Calculated properties

Cu1 F4 Ni1 [No. 14], T = 300 K by r2SCAN+U => median mean free path (MFP) of heat-conducting phonons 16 nm, κ-weighted median phonon speed 2.7 km/s, median lifetime of heat-carrying phonons 5.4 ps
F2 Li1 O8 Si2 Y3 [No. 15], electrons in the conduction band by HSE06 with spin–orbit coupling => Seebeck coefficient at 900 K and a carrier concentration of 1e+18 cm⁻³ -616 uV/K, Seebeck coefficient at 900 K and a carrier concentration of 1e+19 cm⁻³ -419 uV/K, Seebeck coefficient at 900 K and a carrier concentration of 1e+20 cm⁻³ -229 uV/K, Seebeck coefficient at 900 K and a carrier concentration of 1e+21 cm⁻³ -83 uV/K